HSE06 gives a nearest-neighbor Si_Hf–Zr_Hf pair in m-HfO₂ (charge -1, spin 1/2, about C1 symmetry) a N↑ − N↓ summed over all Hf atoms of 0.04 electrons, a N↑ − N↓ summed over all O atoms of 0.35 electrons, a N↑ − N↓ summed over all Si atoms of 0.61 electrons and a N↑ − N↓ summed over all Zr atoms of 0.01 electrons. HSE06 predicts that a nearest-neighbor W_Hf–V_O pair in ordered Hf₀.₅Zr₀.₅O₂ [Pc, #7] (polar orthorhombic phase, Hf and Zr in alternate (001) planes, charge -1, spin 1/2, on the O site with 1 Hf and 2 Zr at a mean 2.11 Å, about C1 symmetry) (remark: this charge is never the stable one; the ground state is unsure) has a N↑ − N↓ summed over all Hf atoms of 0.01 electrons, a N↑ − N↓ summed over all O atoms of 0.18 electrons, a N↑ − N↓ summed over all W atoms of 0.84 electrons and a N↑ − N↓ summed over all Zr atoms of -0.03 electrons. DD-PBE0 on HSE06 geometries gives a nearest-neighbor Hf_La–Oᵢ pair in hexagonal La₂O₃ (charge 0, spin 1/2, about Cs symmetry) (remark: this charge is never the stable one) a N↑ − N↓ summed over all Hf atoms of 0.00 electrons, a N↑ − N↓ summed over all La atoms of -0.01 electrons and a N↑ − N↓ summed over all O atoms of 1.00 electrons. r2SCAN on HSE06 geometries predicts that a nearest-neighbor Hf_Si–Liᵢ pair in alpha-quartz SiO₂ (charge 0, spin 1/2, about C2 symmetry) (remark: this charge is never the stable one) has a N↑ − N↓ summed over all Hf atoms of 0.59 electrons, a N↑ − N↓ summed over all Li atoms of 0.01 electrons, a N↑ − N↓ summed over all O atoms of 0.38 electrons and a N↑ − N↓ summed over all Si atoms of 0.03 electrons. DD-PBE0 on HSE06 geometries predicts that Mn on Hf's site in HfSiO4 [I41/amd] (charge +1, spin 2, about Cs symmetry) (remark: the ground state is unsure) has a N↑ − N↓ summed over all Hf atoms of -0.01 electrons, a N↑ − N↓ summed over all Mn atoms of 3.13 electrons, a N↑ − N↓ summed over all O atoms of 0.88 electrons and a N↑ − N↓ summed over all Si atoms of 0.00 electrons. PBEsol on HSE06 geometries gives a Hf_Mg center in MgO (charge +1, spin 1/2, about D4h symmetry) (remark: not a gapped ground state in this method) a N↑ − N↓ summed over all Hf atoms of 0.45 electrons, a N↑ − N↓ summed over all Mg atoms of 0.21 electrons and a N↑ − N↓ summed over all O atoms of 0.34 electrons. DD-PBE0 on HSE06 geometries predicts that a nearest-neighbor Hf_Zr–Ta_Zr pair in m-ZrO₂ (charge 0, spin 1/2, about C1 symmetry) has a N↑ − N↓ summed over all Hf atoms of 0.00 electrons, a N↑ − N↓ summed over all O atoms of 0.24 electrons, a N↑ − N↓ summed over all Ta atoms of 0.64 electrons and a N↑ − N↓ summed over all Zr atoms of 0.11 electrons.